Simulation summary

According to r²SCAN, Ge2TiTe4 [C2/m] (remark: doubtful: the average over energy may be far from the value at the Fermi level itself, and can even change the other way) has a density of electronic states g(E) within roughly 0.2 eV on either side of the Fermi level of 0.259 states/eV per atom. At the revTPSS level, IrSbTe [P21/c] shows an E_form of -0.38 eV/atom. According to r²SCAN, CsRb2Ag3As2 [R-3m] has an electron band mass of 0.32 mₑ. According to LAK, Pd2GeSi [P2_1] (remark: doubtful: it includes the strain energy of another functional's geometry) has an E_form of -0.17 eV/atom.